Task: estimate the r²SCAN+U result for ZnNiPtO4 in Imma.
Answer: mean atomic volume 11.0 Å^3/atom

Q: What does r2SCAN meta-GGA give for Ag2O5Zn2 in P1?
A: The maximum magnetic moment on an individual atom is 0.58 μ_B, the μ_0M_s is 0.00 T and the min(E_non-FM) − EFM is -9 meV per magnetic atom.

Q: What does r2SCAN meta-GGA give for Al2IrO5 in C2/c (remark: the magnetic order is undecided)?
A: The maximum magnetic moment on an individual atom is 0.06 μ_B, the μ_0M_s is 0.02 T, the absolute DOS spin polarization at EF is 3 % and the min(E_non-FM) − EFM is 0.0 meV per magnetic atom.

Task: estimate the r2SCAN meta-GGA result for the N5Nb4V (10-12) surface in P6_3/mmc.
Answer: vacuum work function 4.34 eV